formula & case & theory & remark & intrinsic-atomic-orbital (IAO) charge of Ge (ground state) [e] \\
\hline
SiO$_{2}$/Si$_{0.5}$Ge$_{0.5}$(001) stack (unstrained substrate) & Ge atom (bonded to 2 Si at 2.40 Å and 2 Ge at 2.44 to 2.45 Å; 8.9 Å into the Si0.5Ge0.5 from the interface) in a stack & HSE06 & one small model of the interface; the alloy is an ordered stand-in & -0.04 \\
HfO$_{2}$ on (001)-oriented Ge & Ge atom (bonded to 2 O at 1.76 to 1.82 Å and 2 Ge at 2.41 to 2.52 Å; 0.5 Å into the Ge from the interface) in a stack & HSE06 & one small model of the interface & 0.87 \\
pseudomorphic Ge on Si(001) & Ge atom (bonded to 2 Si at 2.38 Å and 2 Ge at 2.42 Å; 0.7 Å into the Ge from the interface) in a stack & HSE06 & one small model of the interface & -0.04 \\